Crystal  Symmetry  System  Functional  Electron work function [eV]  observed
tetragonal BaLa₄Cu₄FeO₁₃  P4/m  (100) surface, outermost layer half a plane of Ba, subsurface CuO  r2SCAN meta-GGA  3.70  -
Eu2SiN3  Cmce  (001) surface, ending in N over Eu  r2SCAN meta-GGA  3.40  -
β-TiFeH  Pmma  (101) surface, ending in half a plane of H over Fe  r2SCAN meta-GGA  3.99  -
orthorhombic CaNiGa₄  Cmcm  (100) surface, outermost layer CaNiGa₄, subsurface CaNiGa₄  r2SCAN meta-GGA  4.01  -
orthorhombic Mg₅In₂  Ibam  (010) surface, outermost layer Mg, subsurface In  r2SCAN meta-GGA  3.87  -
monoclinic Ca₂Pd₆Ge  C2/m  (100) surface, outermost layer CaPd₂, subsurface Pd  r2SCAN meta-GGA  3.85  -
tetragonal ScFeC₂  P4/nmm  (100) surface, outermost layer ScFeC₂, subsurface ScFeC₂  r2SCAN meta-GGA  3.61  -
Zr5Pt3  P63/mcm  (0001) surface, ending in 2 Zr over Zr3Pt3  r2SCAN meta-GGA  3.13  -
rhombohedral Sb₈Te₃  R-3m  (01-12) surface, outermost layer Te, subsurface Sb  r2SCAN+rVV10  4.37  -
orthorhombic Y₄RhPt₃  Pmm2  (011) surface, outermost layer Pt, subsurface Y, Y, Pt and Rh  r2SCAN meta-GGA  3.32  -
tetragonal PrNi₂Ge₂  I4/mmm  (101) surface, outermost layer Pr, subsurface Ni  r2SCAN meta-GGA  2.23  -
tetragonal SrZn₄Ge₃  P4/mmm  (001) surface, outermost layer half a plane of Sr, subsurface Ge  r2SCAN meta-GGA  2.91  -
TiPdAl  P63/mmc  (10-10) surface, ending in PdAl over 2 Ti  r2SCAN meta-GGA  4.85  -
tetragonal Zr₃AuIn₂  P4/mmm  (103) surface, outermost layer Zr₃AuIn₂, subsurface Zr₃AuIn₂  r2SCAN meta-GGA  4.14  -
cubic AgCr₂Te₄  Fd-3m  (110) surface, outermost layer AgCrTe₂, subsurface Te  r2SCAN+rVV10  5.26  -
orthorhombic Sc₃IrZn₂  Cmmm  (010) surface, outermost layer Zn, subsurface Sc  r2SCAN meta-GGA  3.95  -
L12 LaPd₃  Pm-3m  (111) surface, outermost layer LaPd₃, subsurface LaPd₃  r2SCAN meta-GGA  3.53  -
cubic ZrNi₂  Fd-3m  (110) surface, outermost layer ZrNi, subsurface Ni  r2SCAN meta-GGA  3.58  -
cubic GdIn₃  Pm-3m  (100) surface, outermost layer 2 In, subsurface GdIn  r2SCAN meta-GGA  4.16  -
monoclinic Sr₃Pd₂Sb₄  C2/m  (100) surface, outermost layer Sb, subsurface Sb  r2SCAN+rVV10  4.48  -
Ca  Im-3m  (211) surface, ending in half a plane of Ca over Ca  r2SCAN meta-GGA  2.81  Ca (Fm-3m): work function = 2.87 eV (photoelectric)
tetragonal FeAl₃  P4₂/mnm  (111) surface, outermost layer Al, subsurface 2 Al  r2SCAN meta-GGA  4.48  -
orthorhombic NiSi₂  Cmce  (110) surface, outermost layer Si, subsurface Ni  r2SCAN meta-GGA  4.87  NiSi2 (Fm-3m): work function = 5.03 eV
cubic ZrNi₄Sn  F-43m  (111) surface, outermost layer 3 Ni, subsurface Zr  r2SCAN meta-GGA  4.78  -
anti-Th3P4-type Tb₄Bi₃  -  (110) surface, outermost layer half a plane of Tb, subsurface Bi  r2SCAN+rVV10  3.12  -
tetragonal Sr₂Pt₄Ga₃Al  P-4m2  (101) surface, outermost layer 2 Sr, subsurface PtAl  r2SCAN meta-GGA  2.16  -
RhPS  Pca21  (001) surface, ending in S over Rh  r2SCAN meta-GGA  4.90  -
orthorhombic Pd₃Zn₅  Cmmm  (110) surface, outermost layer 2 Zn, subsurface Pd  r2SCAN meta-GGA  4.10  -
hexagonal LaPd₅  P6/mmm  (10-11) surface, outermost layer Pd, subsurface Pd and Pd  r2SCAN meta-GGA  4.50  -
monoclinic FeNi₃  C2/m  (001) surface, outermost layer Ni, subsurface Fe  r2SCAN meta-GGA  4.64  -
tetragonal Sc₂MgPd₄Al  P4/mmm  (101) surface, outermost layer half a plane of Pd, subsurface 2 Sc, 2 Pd and MgAl  r2SCAN meta-GGA  3.54  -
hexagonal Zr₅GaSn₃  P6₃/mcm  (0001) surface, outermost layer half a plane of Zr₂Ga, subsurface Zr₃Sn₃  r2SCAN meta-GGA  3.49  -